First-principles data

## Sr2LuBiO6 (space group C2/m)
HSE06 results
minimum distance from Lu to its nearest neighbors: 2.194 angstrom
longest Lu–neighbour distance in the first coordination sphere: 2.214 angstrom